Calculated properties

Crystal, Space group, Method, Remark, Energy of mixing from HfZrZnGa and HfVZnGa in the I-4m2 structure [meV/atom]
orthorhombic Ga2Zn2VZrHf2, C222, optB88-vdW, doubtful: it includes the strain energy of another functional's geometry, 24.98